First-principles data

PBEsol on HSE06 bands + SOC gives electrons in cristobalite-like GeSe2 (I-42d) a density of states mass of all valleys at 300 K of 1.1 m_e, an effective density of states at 300 K of 2.7 ×10¹⁹ per cm³, a modelled Seebeck coefficient at 1e18 per cm3 at 300 K of -470 μV/K, a modelled highest power factor at 300 K of 5.6 μW/(cm K²), an electronic permittivity of 6.80 and a static permittivity of 10.7.

PBEsol on HSE06 bands + SOC gives electrons as charge carriers in GaAl3Sb4 (No. 215) a density of states mass of all valleys at 300 K of 0.14 m_e, an effective density of states at 300 K of 0.13 ×10¹⁹ per cm³, a modelled Seebeck coefficient at 1e18 per cm3 at 300 K of -200 μV/K, a modelled highest power factor at 300 K of 28 μW/(cm K²), an electronic permittivity of 11.4 and a static permittivity of 12.7.

PBEsol on HSE06 bands + SOC predicts that electrons in Mg3CdTe4 (P-43m) has a density of states mass of all valleys at 300 K of 0.18 m_e, an effective density of states at 300 K of 0.19 ×10¹⁹ per cm³, a modelled Seebeck coefficient at 1e18 per cm3 at 300 K of -250 μV/K, a modelled highest power factor at 300 K of 4.8 μW/(cm K²), an electronic permittivity of 5.40 and a static permittivity of 7.9.